First-principles data

Fe8S7Cl (P4mm) was studied in r2SCAN meta-GGA, where its enthalpy of formation equals -0.5 eV per atom.
Within r2SCAN meta-GGA, Fe11Co2Pt3 (Pm-3m) is found to have an enthalpy of formation of -0.2 eV per atom.
BaZrNbSe5 (P-1) was studied in r2SCAN meta-GGA, where its enthalpy of formation equals -1.6 eV per atom.
Within r2SCAN+rVV10, MnZrSe3 (Fddd) is found to have an enthalpy of formation of -1.3 eV per atom.